compound	space group	system	method	result
Al2GeS	I-42d	at 4 GPa	DFT (r2SCAN)	cell length a 5.460 angstrom; unit-cell edge length c 11.12 angstrom; ρ 3.179 g/cm3; avg. NN distance r_NN 2.378 angstrom
Ta3NbFe4Co4Ga4	P-43m	-	DFT (PBEsol)	volume per atom 12.6 Å3/atom